α-beryllium monoxide, Bi_Be, with the pure elements as reservoirs
functional: HSE06
remark: not checked against measurements
defect formation energy E^f for a mid-gap Fermi level: 11.47 eV
ground-state defect charge for EF − EV = Eg/2: 1 e
E_f(q = +3, EF = E_VBM): 3.74 eV
E_f(q = +2, EF = E_VBM): 4.78 eV
E_f(q = +1, EF = E_VBM): 6.69 eV
E_f(q = 0, EF = E_VBM): 12.90 eV

wurtzite cadmium(II) selenide, Mn_i, with the pure elements as reservoirs
functional: rev-vdW-DF2 with HSE06 band edges
remark: a lower state may be missing; not checked against measurements
defect formation energy E^f for a mid-gap Fermi level: 0.73 eV
ground-state defect charge for EF − EV = Eg/2: 2 e

HfZrO4 (space group P21), Ca on Hf's site, an ordered alloy, with the pure elements as reservoirs
functional: rev-vdW-DF2 with HSE06 band edges
remark: not checked against measurements
defect formation energy E^f for a mid-gap Fermi level: 2.75 eV
ground-state defect charge for EF − EV = Eg/2: -2 e

AlAs8Ga7 (space group F-43m), Ca_Al, an ordered alloy, with the pure elements as reservoirs
functional: rev-vdW-DF2 with HSE06 band edges
remark: not checked against measurements
defect formation energy E^f for a mid-gap Fermi level: 0.85 eV
ground-state defect charge for EF − EV = Eg/2: -1 e

MgZnO2 (space group Pmc21), La on Mg's site, an ordered alloy, with the pure elements as reservoirs
functional: rev-vdW-DF2 with HSE06 band edges
remark: not converged with the cell's size; not checked against measurements
defect formation energy E^f for a mid-gap Fermi level: -1.29 eV
ground-state defect charge for EF − EV = Eg/2: 1 e

Al3InP4 (space group P-43m), Ge_Al, an ordered alloy, with the pure elements as reservoirs
functional: r2SCAN with HSE06 band edges
remark: not checked against measurements
defect formation energy E^f for a mid-gap Fermi level: 1.58 eV
ground-state defect charge for EF − EV = Eg/2: 1 e

cubic BAs (space group F-43m), Au on B's site, with the pure elements as reservoirs
functional: HSE06
remark: not checked against measurements
defect formation energy E^f for a mid-gap Fermi level: 3.93 eV
ground-state defect charge for EF − EV = Eg/2: 0.00 e
E_f(q = +1, EF = E_VBM): 3.57 eV
E_f(q = 0, EF = E_VBM): 3.93 eV
E_f(q = -1, EF = E_VBM): 4.85 eV
E_f(q = -2, EF = E_VBM): 6.39 eV

Ga3AlP4 (space group P-43m), Ni on Al's site, an ordered alloy, with the pure elements as reservoirs
functional: r2SCAN with HSE06 band edges
remark: not checked against measurements
defect formation energy E^f for a mid-gap Fermi level: 1.96 eV
ground-state defect charge for EF − EV = Eg/2: -1 e